DFT results

With DFT-r2SCAN, we obtain for W<sub>3</sub>CeCs<sub>2</sub>O<sub>12</sub> (No. 166) an energy offset between the first and second valence bands of 0.14 eV.
With r²SCAN+rVV10, we obtain for AgLaTeS (No. 166) an energy offset between the first and second valence bands of 0.00 eV.